Computed values

[PET-OMat-S+D3(BJ) (machine-learned potential)] ZnCdMg2Te4 (space group C2, monoclinic): transverse elastic wave velocity in the polycrystal = 1.698 km s⁻¹, ΘD (elastic) = 178.6 K
[PBEsol+D3(BJ)] InBrI2 (space group P-1, triclinic), at p = 4 GPa: calculated E_gap = 0.71 eV
[BEEF-vdW] β-MoSi2 (space group P6222), +0.8% biaxial strain in the (10-10) plane: E(ε) − E(0) = 2.450 meV per atom, mean in-plane stress σ∥ (positive = tensile) = 3.804 GPa
[r2SCAN meta-GGA] Mo2Ru2Si3Ge (space group P4mm, tetragonal): formation enthalpy = -0.25 eV per atom